Tricarbonyl(2,3-dimethylbutadiene)ruthenium adsorbed on a full inhibitor layer of aniline (bound by aniline → C6H6N* + ½ H2; 1.9 per nm²) on clean Ru(0001) surface (supercell area of 1.57 nm²) was studied in transition-state theory on rev-vdW-DF2//r2SCAN+rVV10 (remark: not checked against measurements; it binds more strongly between the inhibitors; with estimated vibrations), where its Arrhenius activation energy of molecular desorption at 250 °C equals 0.60 eV, its log10 of the molecular desorption rate constant in s⁻¹ at 150 °C equals 11.3 and its log10 of the molecular desorption rate constant in s⁻¹ at 250 °C equals 12.7.

the reaction Ru(CO)5(g) + 3 [AlH(CH3)2]2(g) → RuAl6(s) + 5 CO(g) + 6 CH3(g) + 6 CH4(g) was studied in ωB97M(2) with measured sublimation enthalpies and rev-vdW-DF2's formation energy of the solid (remark: the same calculation in ωB97M-V missed its lab check), where its reaction enthalpy ΔH at T = 298 K equals 9.16 eV.

Within r2SCAN on HSE06 geometries, a vacancy of O next to a vacancy of O in monoclinic ZrO2 (P21/c) (charge -1, spin 1/2, on the O site with 4 Zr at a mean 2.21 Å and the O site with 4 Zr at a mean 2.21 Å, about Ci symmetry, nucleus: Zr with 7 O at 2.03 to 2.29 Å, 3.93 Å from the atom with the most spin, mean of 2 alike) (remark: hardly checked against measurements for such a metal; the orbital term is left out, and may be large; the isotropic part lacks core polarization; in a test radical the isotropic part was over 25% off the all-electron value) is found to have an anisotropic component (A∥ − A_iso)/2 of the ⁹¹Zr hyperfine tensor of -0.17 MHz.

Within PBEsol, ruthenium monoaluminide (Pm-3m) (under uniaxial tension along [211], all other stress components relaxed) is found to have a true stress in tension at 1% strain of 2.91 GPa, a true stress in tension at 2.5% strain of 6.92 GPa, a true stress in tension at 5% strain of 12.7 GPa, a true stress in tension at 7.5% strain of 17.4 GPa, a true stress in tension at 10% strain of 21.0 GPa and a true stress in tension at 12.5% strain of 23.7 GPa.

an unsupported (0001) slab of corundum-type α-Ga2O3 (space group R-3c) containing 6 cation layers (orientation given for a 5.0 × 5.0 × 13.4 Å bulk cell, each surface carrying 1 adsorbed H2O per 22 Å²) was studied in PBEsol on r2SCAN+rVV10 geometries (remark: the same calculation in r2SCAN+rVV10 missed its lab check), where its E_surf (mean of both faces, relative to the crystal and free H2O at 0 K) equals 0.31 J m-2 and its integral adsorption energy per H2O, starting from the uncovered film (negative for exothermic uptake) equals -1.073 eV.

The jump of one solute Ga atom into a neighboring Ta vacancy in Ta (Im-3m) (2.86 Å jump with fractional vector 0.5, 0.5, 0.5) was studied in PBEsol + a wind-force scattering model (remark: the same calculation in r2SCAN missed its lab check; its sign is often wrong in transition metals), where its electron-wind coefficient K = Z*_wind ρ for current along the jump (negative for a push along the electron flow) equals 84 μΩ cm.

An O atom (bonded to 1 In, 1 Ga and 2 Zn at 1.87 to 2.19 Å) in InGaZnO4 quenched into the amorphous state at 270 K ps⁻¹ (sample 3, generated by quenching, no defect introduced) was studied in r2SCAN (remark: such values missed their lab check; a learned potential made the glass), where its ¹⁷O QCC (C_Q) equals -2.05 MHz and its asymmetry parameter η of the electric field gradient tensor equals 0.70.

Within ωB97X-D3(BJ), gaseous SnF2Br (name: bromodifluorotin) is found to have a harmonic vibrational frequency of mode 1 of 6 (ascending order) of 103 cm^-1, a harmonic vibrational frequency of mode 2 of 6 (ascending order) of 135 cm^-1, a harmonic vibrational frequency of mode 3 of 6 (ascending order) of 175 cm^-1, a harmonic vibrational frequency of mode 4 of 6 (ascending order) of 269 cm^-1, a harmonic vibrational frequency of mode 5 of 6 (ascending order) of 623 cm^-1 and a harmonic vibrational frequency of mode 6 of 6 (ascending order) of 625 cm^-1.

Within RPA@PBEsol//r2SCAN+rVV10, Al(CH3)3 on a clean Cu(100) slab (molecularly adsorbed at 0.99 per nm²) (remark: not checked against measurements; counts from the monomer, though the vapour can be largely dimers) is found to have a ΔE_ads (negative means binding) of -0.67 eV.

Within r2SCAN+rVV10, interstitial F in As2Se3 (C2/m) is found to have a Bader charge of the F atom in charge state +1 of -0.73 e and a Bader charge of the F atom in charge state -1 of -0.75 e.

Within rev-vdW-DF2//r2SCAN+rVV10, HfCp2Me2 adsorbed on Si0.5Ge0.5(100)-(2×1), with one H on each dimer atom (coverage 0.82 per nm², intact) (remark: not checked against measurements; one random arrangement of the alloy) is found to have a ΔE_ads (negative means binding) of -0.51 eV.

Within r2SCAN+SOC + Boltzmann transport with a constant mean free path, RhZn13 (C2/m) (r2SCAN structure, axes c < b < a) (remark: the same calculation in r2SCAN missed its lab check) is found to have a single-band carrier concentration at 295 K from the absolute value of the mean R_H of 6.14 ×10²² cm⁻³ and a μ_H(295 K) per nm of mean free path of 0.651 cm²/Vs.

the aqueous Si-N bond-breaking etch reaction between two HF molecules and the Si(NH2)3-NHSiH3 cluster model of SiN_x (3 additional explicit water molecules, 1 M preassociated etchant, associative pathway) was studied in ωB97M-V/SMD//B3LYP-D4 (remark: this method missed its lab check; probably overstates the barrier, as another protonated group would leave first; ωB97M-V's Si-N barriers are far below those from measured etch rates), where its gas-phase ΔE_el part of the activation Gibbs energy at 25 °C equals 33.1 kJ/mol, its implicit solvation contribution to the free energy barrier at 25 °C equals 18.2 kJ/mol, its zero-point energy contribution to the Gibbs free energy of activation at 25 °C equals -8.5 kJ/mol, its thermal enthalpy term in the activation free energy at 25 °C equals -3.7 kJ/mol and its activation entropy term −TΔS‡ at 25 °C equals 7.6 kJ/mol.

the reaction Ti(N(CH3)2)3(Cp)* + H* → Ti(N(CH3)2)3* + CpH* on N/Ti-terminated TiN(100) was studied in optB88-vdW//rev-vdW-DF2 (remark: the same calculation in rev-vdW-DF2 missed its lab check; the path may rise further; a lower path, on which other bonds change too, may exist; only an estimate, as no saddle converged), where its energy barrier measured from the isolated adsorbed reactants equals 1.88 eV.

a T-phase (P42/nmc) HfO2 (101) film with 6 layers of metal ions and vacuum on both sides (La in the cation layer nearest the surface, 2 La-for-Hf substitution and 1 missing O per 45 Å² cell, nothing adsorbed, axes of the 3.6 × 3.6 × 5.2 Å cell) was studied in PBEsol on r2SCAN+rVV10 geometries (remark: the same calculation in r2SCAN+rVV10 missed its lab check; the doped film is only metastable; includes the doped film's leaving its phase with the dopants in the middle), where its La segregation energy with respect to the middle of the slab (negative values favour segregation) equals -0.562 eV per La.

Within harmonic transition-state theory on optB88-vdW//rev-vdW-DF2, the reaction Al(Me-amd)(C2H5)2* → Al(C2H5)2* + Me-amd* on Al-terminated θ-CuAl2(001) (Me-amd: N,N'-dimethylacetamidinate) (remark: the same calculation in rev-vdW-DF2 missed its lab check on barriers; a lower path, on which other bonds change too, may exist; DFT didn't follow the whole path) is found to have a log10 of the forward rate coefficient in s⁻¹ at 200 °C of -1.3, a log10 of the forward rate coefficient in s⁻¹ at 300 °C of 1.4, a log10 of the forward rate coefficient in s⁻¹ at 400 °C of 3.3, a log10(k_rev/s⁻¹) at 300 °C, per site at unit coverages of 3.0 and a log10 of the reaction probability per incident gas molecule at 300 °C of -3.8.

A surface O atom (bonded to 3 Hf, and to Hf of the adsorbate; 1.1 Å below the adsorbate-free surface's top heavy atom) beside intact adsorbed Hf(NMe2)4 on (-111)-oriented monoclinic HfO2 after surface hydroxylation (2.3 × 10¹⁴ terminal and 2.3 × 10¹⁴ bridging OH groups/cm²) (adsorbed at an areal density of 0.76/nm²) was studied in r2SCAN on r2SCAN+rVV10 geometries (remark: at best metastable, as a reacted form is lower), where its Bader atomic charge q(O) in the electronic ground state equals -1.36 e and its Bader charge on core-ionised O, counting the hole's positive charge equals -0.83 e.

Li5Ni3N3 (P-62m) (r2SCAN structure) was studied in PBEsol, where its ρ₀λ product along a (constant mean free path approximation) equals 184 ×10⁻¹⁶ Ω m², its ρλ along the c axis at constant λ equals 3.99 ×10⁻¹⁶ Ω m² and its ρ_0λ from the directionally averaged conductivity in the constant-mean-free-path approximation equals 11.5 ×10⁻¹⁶ Ω m².

Within rev-vdW-DF2, the reaction Al(CH3CH(CH2)CH3)2(Cp)* → Al(CH3CH(CH2)CH3)2* + (Cp)* on Al-terminated Al3Ta(110) (remark: this method missed its lab check; the barrier may be too low, as DFT didn't follow the whole path) is found to have an energy barrier for the surface reaction from the adsorbed initial state of 0.14 eV and a transition-state energy referenced to the vapor-phase reactant of -0.96 eV.

the gas-phase ligand exchange HfCl4 + SiH3N(CH3)2 → Hf(N(CH3)2)Cl3 + SiH3Cl was studied in transition-state theory with Eckart tunneling on PBE0-D3(BJ)//ωB97X-D3(BJ) (remark: not checked against measurements), where its log10(k_∞/cm³ molecule⁻¹ s⁻¹) at 100 °C equals -18.9, its log10(k_∞/cm³ molecule⁻¹ s⁻¹) at 200 °C equals -18.1, its log10(k_∞/cm³ molecule⁻¹ s⁻¹) at 300 °C equals -17.6 and its log10(k_∞/cm³ molecule⁻¹ s⁻¹) at 400 °C equals -17.2.

an isolated pair of neutral P and Zn atoms (lowest electronic state found, head-on collision, by centre-of-mass energy) was studied in scalar-relativistic LDA (remark: not checked against measurements), where its r_min at 1 eV equals 1.724 Å, its r_min at 3 eV equals 1.606 Å, its r_min at 10 eV equals 1.402 Å, its r_min at 30 eV equals 1.163 Å, its r_min at 100 eV equals 0.895 Å and its r_min at 300 eV equals 0.688 Å.

Within PBEsol ΔSCF on r2SCAN+rVV10 geometries, an F atom (bonded to Mo, and to Al of the surface; one of 2 alike) of intact adsorbed MoF6 on bare, unpassivated (0001) surface of the α polymorph of Al2O3 (adsorbed at an areal density of 0.73/nm²) (remark: not checked against measurements; partly dissociated, with a bond stretched by over 18%; at best metastable, as a reacted form is lower; a bond of the surface opens) is found to have a F 1s core-electron binding energy shift (ΔCEBE) relative to F bound to Mo in an isolated MoF6 molecule of -2.14 eV.

Within PBEsol ΔSCF on r2SCAN+rVV10 geometries, an O atom (bonded to O and Si of the surface) of reacted atomic O (turned into HO2 (with OH from the slab, on Si)) on 4H-SiC(0001) with each outermost Si capped by one OH (adsorbed at an areal density of 1.02/nm²) (remark: not checked against measurements; an idealized termination; other products may be lower; less sure, as electrons probably drifted into a level that the hole pulls down) is found to have an E_B(O 1s) − E_B(O 1s of O bonded to 2 H in gas-phase H2O) of -2.35 eV.

Ti in place of one Rh atom 0.5 Å below the Si-terminated MnP-type RhSi(011) surface (axes b < a < c) was studied in rev-vdW-DF2 (remark: this method missed its lab check on pure metals), where its substitutional energy of Ti at the Rh site (μ_Ti and μ_Rh from the pure solids) equals 0.99 eV and its E_seg (vs. equivalent site 3.3 Å deep, negative when this site is preferred) equals 0.19 eV.

adsorbed CHCC on Co/Si-terminated CoSi(100) was studied in rev-vdW-DF2, where its net atoms-in-molecules (AIM) charge of the adsorbate equals -2.22 e, its ΔΦ (after minus before adsorption) at one adsorbate per 1.17 nm² equals -0.14 eV and its largest harmonic frequency of the adsorbed species equals 3038 cm^-1.

Ar bound to the Al vacancy in scandium trialuminide (Pm-3m) (Ar adjacent to 4 Sc and 8 Al, E_f(vacancy) included, reference states: Ar gas for the solute, pure Al for the removed atom) was studied in PBEsol on rescaled r2SCAN geometries (remark: not checked against measurements), where its energy of solution ΔE_sol (ZPE not included) equals 5.43 eV and its solution energy including r2SCAN zero-point energy equals 5.46 eV.

Within ωB97M-V//ωB97X-D3(BJ), the gas-phase dissociative ionization e⁻ + SiCl2(thf) → SiCl(thf) + Cl⁺ + 2 e⁻ (thf: tetrahydrofuran) (remark: not checked against measurements) is found to have a thermochemical threshold at 0 K of 17.54 eV.

Within harmonic transition-state theory on RPBE//rev-vdW-DF2, the surface reaction SiBr* + H* → HBr* + Si* on the Mo(321) surface (remark: probably too high; only an estimate, as no saddle converged) is found to have a log10 of the forward rate constant in s⁻¹ at 200 °C, per site at unit coverages of -5.3, a log10 of the forward rate constant in s⁻¹ at 300 °C, per site at unit coverages of -1.8, a log10 of the forward rate constant in s⁻¹ at 400 °C, per site at unit coverages of 0.7 and a log10(k_rev/s⁻¹) at 300 °C, per site at unit coverages of 5.2.

Within HSE06 ΔSCF on r2SCAN+rVV10 geometries, an Al atom (bonded to 3 Cl, and to N of the surface) of intact adsorbed AlCl3 on β-Si3N4(0001) (6.0 NH2/nm², 6.0 NH/nm²) (adsorbed at an areal density of 0.67/nm²) (remark: its lab check passed, but had no case like this; its calibration, in a metal, may not carry over) is found to have an Al 2p3/2 BE (vs. E_vac of the adsorbate-free surface, one-point calibration to experiment) of 78.87 eV.

the gas-phase fragmentation of Au(NH3) into atomic gold and NH3 was studied in CCSD(T)//ωB97X-D3(BJ) (remark: not checked against measurements), where its BDE(0 K) equals 0.52 eV.

An In atom (bonded to 6 O at 2.08 to 2.40 Å) (the lower in coupling of 2 such) in a-In–Ga–Zn–O with cation ratio In:Ga:Zn = 4:2:3 (sample 2, generated by quenching, no defect introduced) was studied in r2SCAN (remark: such values missed their lab check, which had only other elements; a learned potential made the glass), where its ¹¹⁵In NMR quadrupolar coupling parameter C_Q equals -251 MHz and its asymmetry parameter η of the electric field gradient tensor equals 0.27.

Within ωB97M-V//ωB97X-D3(BJ), the gas-phase electron-impact dissociative ionization Li(OH) + e⁻ → OH⁺ + Li + 2e⁻ (remark: not checked against measurements) is found to have a thermochemical threshold at 0 K of 17.36 eV.